DFT results

- lanthanum yttrium oxide LaY3O6 (space group Ia-3, no. 206), (1 0 0) facet, terminated by a half layer of O over a half layer of Y, Y, 2 O, a half layer of O and 2 O, from the bulk band edges: HSE electron affinity 1.59 eV
- sulvanite-type copper vanadium selenide, (1 1 1) facet, terminated by 3 Cu over Se, from the bulk band edges: r²SCAN electron affinity 4.81 eV
- potassium nickel oxide K2NiO2 (space group I4/mmm, no. 139), (1 0 1) facet, terminated by K over O, from the bulk band edges: HSE electron affinity 0.22 eV
- BST50 (space group P4/mmm, no. 123), (1 0 1) facet, terminated by a half layer of BaO over TiO2, from the bulk band edges: HSE electron affinity 3.10 eV
- barium diselenide (space group C2/c, no. 15), (2 0 -1) facet, terminated by Se over Ba, from the bulk band edges: HSE electron affinity 2.86 eV
- Ba2H3I (space group P-3m1, no. 164), (10-11) facet, terminated by a half layer of H over H and Ba2I, from the bulk band edges: r²SCAN electron affinity 1.51 eV
- Tl4V2O7 (space group P-3m1), (10-11) surface, ending in 2 O over Tl, from the bulk band edges: HSE electron affinity 2.74 eV
- sodium tetraiodoindate (space group P2_1/c, no. 14), (0 1 0) facet, terminated by 2 I (out of 3 I) over I, In, I (out of 3 I) and 2 Na, from the bulk band edges: HSE electron affinity 3.85 eV
- nickel silicide NiSi64 (space group P-43m, no. 215), (1 0 0) facet, terminated by 8 Si over 8 Si, 8 Si, 8 Si, 8 Si, 8 Si and NiSi8, from the bulk band edges: r²SCAN electron affinity 4.94 eV
- Zr3Pd4Bi2Sb2 (space group I-42m), (001) surface, ending in half a plane of ZrBi2 over 2 Pd, from the bulk band edges: r²SCAN electron affinity 3.77 eV
- Al2Ag2Te3S (space group C2, no. 5), (1 1 -1) facet, terminated by S over AgAlTe, from the bulk band edges: HSE electron affinity 3.82 eV
- CaSiP2 (space group I-42d, no. 122), (0 0 1) facet, terminated by a half layer of P over CaSi, from the bulk band edges: HSE electron affinity 3.03 eV
- Bi2WO6 (space group Aea2), (100) surface, ending in half a plane of O over O, from the bulk band edges: HSE electron affinity 4.57 eV
- BABF (space group P-62c, no. 190), (10-10) facet, terminated by a half layer of Ba over O, from the bulk band edges: r²SCAN electron affinity -0.97 eV
- sinhalite (AlMgBO4), (1 2 1) facet, terminated by a half layer of O over 3 O, from the bulk band edges: r²SCAN electron affinity 1.06 eV
- MnAg2TeO6 (space group R3, no. 146), (0001) facet, terminated by Ag over 3 O and Te, from the bulk band edges: r2SCAN+U electron affinity 3.80 eV